Task: estimate the PBEsol on r2SCAN geometries result for Bi on Si's site in IrSi in Pnma (rich limits set by the pure elements or spontaneous vacancies, ignoring other compounds) (remark: not checked against measurements).
Answer: solution energy (Ir-rich, Bi from bulk Bi) 1.45 eV and solution energy (Si-rich, Bi from bulk Bi) 2.91 eV

Task: estimate the RPBE on r2SCAN geometries result for Rh on Ti's site in TiSi2 in Cmcm (remark: not checked against measurements).
Answer: solution energy (against bulk Rh and bulk Ti) 1.66 eV